Calculated properties

formula; case; method; result
P6_3mc ZnO; (0001) film, +3% biaxial strain, homogeneous polarization switching via the h-BN-like structure; DFT (LDA); spontaneous polarization (half the charge switched along c) 75.0 μC/cm²
wurtzite AlN carrying Mg on the cation sublattice at 8.33% site occupancy and O on the anion sublattice at 8.33% site occupancy; stress-free, one Al44Mg4N44O4 SQS, homogeneous ferroelectric reversal along the path through the layered-hexagonal nonpolar reference; DFT-r2SCAN; spontaneous polarization (half the charge switched along c) 128.5 μC/cm²
wurtzite AlN alloyed with Sc at 25% of the cation sites; stress-free, one Al36Sc12N48 SQS, homogeneous ferroelectric reversal along the path through the layered-hexagonal nonpolar reference; DFT (LDA); spontaneous polarization (half the charge switched along c) 116.6 μC/cm²
wurtzite AlN; (0001) film at -3% biaxial strain, uniform polarization reversal through the layered hexagonal structure; DFT-r2SCAN; spontaneous polarization (half the charge switched along c) 149.4 μC/cm²
wurtzite ZnO with Mg on 50% of the cation sites, with the dopants confined to every second basal plane; stress-free, Zn24Mg24O48 cell, uniform polarization reversal through the layered hexagonal structure; DFT (LDA); spontaneous polarization (half the charge switched along c) 81.1 μC/cm²
wurtzite AlN alloyed with Sc at 16.7% of the cation sites; ε = -2% (biaxial), (0001) film, Al40Sc8N48 SQS supercell, collective wurtzite-to-wurtzite inversion via the layered-hexagonal geometry; r2SCAN+rVV10; "spontaneous polarization (half the charge switched along c) 134.5 μC/cm²; mean travel of the anions relative to the cations 1.224 Å; effective charge of an anion over its travel -2.93 e"
wurtzite Al0.75Sc0.25N alloyed with Ga at 16.7% of the cation sites; ε = +3% (biaxial), (0001) film, Al28Sc12Ga8N48 SQS supercell, collective wurtzite-to-wurtzite inversion via the layered-hexagonal geometry; DFT-r2SCAN; spontaneous polarization (half the charge switched along c) 101.8 μC/cm²
wurtzite GaN alloyed with Gd at 16.7% of the cation sites; ε = -3% (biaxial), (0001) film, Ga40Gd8N48 SQS supercell, collective wurtzite-to-wurtzite inversion via the layered-hexagonal geometry; DFT (LDA); spontaneous polarization (half the charge switched along c) 137.2 μC/cm²
wurtzite Al0.83Sc0.17N alloyed with Ga at 8.33% of the cation sites; stress-free, one Al36Sc8Ga4N48 SQS, homogeneous ferroelectric reversal along the path through the layered-hexagonal nonpolar reference; DFT (LDA); spontaneous polarization (half the charge switched along c) 125.0 μC/cm²
wurtzite AlN alloyed with Gd at 8.33% of the cation sites; ε = +2% (biaxial), (0001) film, Al44Gd4N48 SQS supercell, collective wurtzite-to-wurtzite inversion via the layered-hexagonal geometry; DFT-r2SCAN; spontaneous polarization (half the charge switched along c) 117.6 μC/cm²
wurtzite Al0.75Sc0.25N alloyed with Y at 8.33% of the cation sites; ε = -3% (biaxial), (0001) film, Al32Sc12Y4N48 SQS supercell, collective wurtzite-to-wurtzite inversion via the layered-hexagonal geometry; r2SCAN+rVV10; "spontaneous polarization (half the charge switched along c) 126.9 μC/cm²; mean travel of the anions relative to the cations 1.244 Å; effective charge of an anion over its travel -2.91 e"
wurtzite AlN alloyed with B at 16.7% of the cation sites; ε = 0% (biaxial), (0001) film, Al40B8N48 SQS supercell, collective wurtzite-to-wurtzite inversion via the layered-hexagonal geometry; DFT-PBEsol; spontaneous polarization (half the charge switched along c) 142.2 μC/cm²
P6_3mc GaN; (0001) film, 0% biaxial strain, homogeneous polarization switching via the h-BN-like structure; DFT (LDA); spontaneous polarization (half the charge switched along c) 136.6 μC/cm²
wurtzite ZnO alloyed with Mg at 41.7% of the cation sites; stress-free, one Zn28Mg20O48 SQS, homogeneous ferroelectric reversal along the path through the layered-hexagonal nonpolar reference; DFT-r2SCAN; spontaneous polarization (half the charge switched along c) 81.3 μC/cm²
wurtzite Al0.83Sc0.17N with Gd on 8.33% of the cation sites; stress-free, one quasi-random Al36Sc8Gd4N48 cell, uniform polarization reversal through the layered hexagonal structure; DFT-PBEsol; spontaneous polarization (half the charge switched along c) 114.3 μC/cm²
wurtzite AlN alloyed with Gd at 33.3% of the cation sites; ε = +3% (biaxial), (0001) film, Al32Gd16N48 SQS supercell, collective wurtzite-to-wurtzite inversion via the layered-hexagonal geometry; r2SCAN+rVV10; "spontaneous polarization (half the charge switched along c) 92.6 μC/cm²; mean travel of the anions relative to the cations 0.987 Å; effective charge of an anion over its travel -3.07 e"